First-principles data

Crystal & Symmetry & Theory & Remark & Result & lab value \\
\hline
Ni₂Si & #189 & r²SCAN & - & ΔEf -0.52 eV atom⁻¹ & Ni2Si (δ, orthorhombic, Pnma): formation enthalpy -33.6 kcal/mol \\
Cs₃Mg₂F₇ & #139 & r2SCAN+U, scaled to measurement & - & Mn²⁺ emission energy (r2SCAN+U) 2.14 eV & - \\
Lu4In2Se7 & Amm2 & r2SCAN+rVV10 & - & ΔEf -1.68 eV atom⁻¹ & - \\
defect chalcopyrite HgIn2Te4 & I-4 & HSE06 & - & calculated band gap Eg 1.30 eV & band gap 0.86 eV (defect chalcopyrite, 298 K, structure assignment uncertain) \\
CuSb₂Se₄ & #156 & PBE & - & volume per atom 26.6 A^3/atom & - \\
4H-SiC, doped with 10^18 cm⁻³ Al, grown at 1900 °C with anion share 0.8 & - & r2SCAN & - & decimal logarithm of the hole number density per cubic centimetre 17.45; acceptor ionization energy 0.160 eV; compensating charge density (log10 of the value in cm⁻³) 12.69; μ − μ_sat -1.66 eV & - \\
EuMg₂N₂ & #164 & r²SCAN & the magnetic order is undecided & maximum magnetic moment on an individual atom 6.70 Bohr magnetons; Js 1.18 T; spin polarization ratio at the Fermi energy (absolute value) 100 %; ferromagnetic stabilization energy relative to the lowest competing magnetic order 0.0 meV per magnetic atom & - \\
AlP on Si₃Ge (ε = +1%) with anion-first stacking & - & PBEsol & - & barrier strain magnitude 1.45 % & - \\